Compound, Symmetry, Method, Result
Ba2 F1 N1, P-3m1, r²SCAN, bulk modulus B_0 51 GPa
RbCuAuCl6, P1, r2SCAN+rVV10, saturation magnetization 0.047 T